BiInO4 in P2/c, (110) surface, ending in 2 O over BiIn, from the bulk band edges / r2SCAN meta-GGA / VBM depth below vacuum: 7.56 eV
stannite Cu2CdGeSe4 in I-42m, (110) surface, ending in Se over 2 Cu / r2SCAN meta-GGA / workfunction: 5.54 eV
(111) MgSc3O surface in No. 221, a half layer of O termination above Sc3Mg / r2SCAN meta-GGA / isotropic surface stress f (tensile positive): -0.1 N/m
ZnMgSe2 in No. 115, F_Se / r2SCAN+rVV10 with HSE06 band edges / (+1/-1) charge transition level above the VBM: 2.38 eV / (+1/-1) charge transition level below the CBM: 0.56 eV